With r²SCAN, we obtain for Nb migration by the vacancy mechanism in RuAl in Pm-3m (on Al's site, paired with a vacancy of Al) (remark: not checked against measurements; activation energies built on it missed their lab check) a migration barrier in all three dimensions of 3.91 eV and an E$_{saddle}$,max (solute hops) − E$_{min}$ (solute–vacancy pair) of 3.91 eV. With HSE06, we obtain for a Ti-for-Hf substitution adjacent to the H interstitial in polar orthorhombic hafnium oxide in #29 (charge -2, spin 1/2, about C1 symmetry, nucleus: O with 1 Ti at 2.12 Å and 3 Hf at 2.13 to 2.23 Å, 2.12 Å from the atom with the most spin) (remark: the electron may be partly the host's own) an oxygen-17 hyperfine interaction tensor eigenvalue closest to zero of -0.69 MHz, a ¹⁷O HFC principal value A$_{ii}$ (second largest in magnitude) of 4.67 MHz, a principal component of A(¹⁷O) with the largest absolute value of 4.77 MHz and a core-polarization contribution to the ¹⁷O isotropic hyperfine coupling constant of 0.17 MHz. With DD-RSH-CAM, we obtain for a Nb-for-Ge substitution in triclinic ordered GeSe$_{0.25}$S$_{0.75}$ in #2 (an ordered alloy, on the 2i site with 3 S neighbours at a mean 2.44 Å) (remark: a charge may not be stable) a highest stable charge q of 2 e. Calculations on O vacancy near the amorphous HfO$_{2}$/amorphous Al$_{2}$O$_{3}$ interface (0.1 Å into the amorphous Al2O3 from interface 1, at a site bonded to 1 Al + 2 Hf) with HSE06 (remark: one site in one model; a metastable level; the glass itself may hold the carrier; this method missed its lab check) yield an ε(0/-1) − E$_{VBM}$, a-HfO$_{2}$ of 4.88 eV, a (0/-1) charge transition level below the CBM of amorphous HfO$_{2}$ of 0.67 eV, an ε(0/-1) − E$_{VBM}$, a-Al$_{2}$O$_{3}$ of 5.03 eV and a (0/-1) charge transition level below the CBM of amorphous Al$_{2}$O$_{3}$ of 0.40 eV. With harmonic transition-state theory on optB88-vdW//rev-vdW-DF2, we obtain for the reaction Rh(cod)(Cp)* → Rh(Cp)* + cod* on Rh(211) precovered with 7.3 CO per nm² (1.78 nm² cell, cod: 1,5-cyclooctadiene) (remark: the same calculation in rev-vdW-DF2 missed its lab check on clean surfaces' barriers; an adsorbate's ring lies on the surface, and has nearly left its metal; the barrier may be far too high, as the path may not begin at the reactant's lowest pose; DFT didn't follow the whole path; may be too fast, as any rise to the separated fragments isn't counted) a base-10 logarithm of the forward reaction rate constant in s⁻¹ at 200 °C of 1.7, a base-10 logarithm of the forward reaction rate constant in s⁻¹ at 300 °C of 3.7 and a base-10 logarithm of the forward reaction rate constant in s⁻¹ at 400 °C of 5.1. Calculations on one N atom captured by the Co monovacancy in cubic cobalt monosilicide in #198 (N next to 3 Si and 1 Co, including the vacancy's formation, N taken from NH3 with release of H2, removed Co referred to the pure element) with r²SCAN+rVV10 on rescaled r²SCAN geometries (remark: not checked against measurements) yield a solution energy E$_{sol}$ excluding zero-point energy of 4.36 eV and a zero-point-corrected dissolution energy (zero-point term from r²SCAN) of 3.94 eV. Calculations on CH3CH(CH3)NC(CH3)N adsorbed on Al/Cu-terminated θ-CuAl2(101) with rev-vdW-DF2 (remark: this method missed its lab check) yield a formation energy relative to CH$_{4}$(g), NH$_{3}$(g) and H$_{2}$(g) of 3.16 eV. With TASK, we obtain for a vacant Si site near the boundary between SiO$_{2}$ and a Si(111) substrate (0.7 Å into the Si from interface 2, at a site bonded to 1 O + 3 Si) (remark: one site in one model; a nearby site is lower; a lower state of another sort isn't counted; the defect moves or rebonds away from this site; not converged with the cell's size; the same calculation in HSE06 missed its lab check) an effective correlation energy U for defect charge q = +1 of 0.88 eV. With r²SCAN+rVV10, we obtain for C$_{2}$H$_{4}$ adsorbed on the bare (111) facet of Al (coverage 0.91 per nm², intact) (remark: some Bader basins are ill defined) a net Bader charge of the adsorbate of -1.30 e. With r²SCAN, we obtain for an In atom (neighbours O at 2.09, 2.09, 2.13, 2.15, 2.29 and 2.48 Å; nearest metal Zn at 2.98 Å; 3.23 Å from the defect) at interstitial H (charge +1; as a hydroxyl; nearest metals In at 2.7 Å, Zn at 2.7 Å, Zn at 2.8 Å, In at 2.8 Å and In at 2.9 Å) in amorphous mixed oxide of indium, gallium and zinc in the atomic proportions 4:1:1 (remark: not checked against measurements; a learned potential made the glass; without the cell's charged background, about 0.2 eV higher per unit of positive charge; with the core hole its sign may differ) an initial-state contribution to the In 1s binding energy shift from the average over In atoms in the defect-free film of -0.09 eV and an In 1s binding energy shift without final-state effects, relative to the same atom in the absence of the defect of 0.43 eV. With rev-vdW-DF2, we obtain for the reaction NiCp(NO)* → Ni(NO)* + (Cp)* on Ni/Si-terminated NiSi(111) precovered with 7.8 Ni per nm² (1.16 nm² cell) (remark: this method missed its lab check on clean surfaces' barriers; it binds differently on the clean surface) a change in transition-state energy from the clean surface, with both energies relative to the gas of -1.15 eV. With harmonic transition-state theory on optB88-vdW//rev-vdW-DF2, we obtain for the elementary step SiH$_{3}$CH$_{3}$* → SiH$_{2}$CH$_{3}$* + H* on the Si termination of NiSi$_{2}$(111) at 15.6 nm⁻² Ni precoverage (1.15 nm² cell) (remark: the same calculation in rev-vdW-DF2 missed its lab check on clean surfaces' barriers) a base-10 logarithm of the forward reaction rate constant in s⁻¹ at 200 °C of 11.6, a base-10 logarithm of the forward reaction rate constant in s⁻¹ at 300 °C of 11.8, a base-10 logarithm of the forward reaction rate constant in s⁻¹ at 400 °C of 11.9, a lg(k$_{rev}$/s⁻¹) at 300 °C, site-normalised, unit coverages of 13.1 and a base-10 logarithm of the reactive sticking coefficient at 300 °C of 0.0.